DFT results

compound & case & functional & remark & log10 k (Eyring, per bond, k in s⁻¹, 80 °C, 1 M etchant) \\
\hline
Ge–H bond cleavage in the germanium cluster model GeH$_2$(GeH$_3$)-H by OH⁻ in aqueous solution & 3 further explicit waters, etchant at 1 mol/L, direct path with no adduct & PBE0-D3(BJ)/SMD//B3LYP-D4 & this method missed its lab check; the change with temperature is unreliable; rough, as its top isn't a saddle; ωB97M-V's barriers for Ge and SiGe are far above those from measured etch rates & -7.8 \\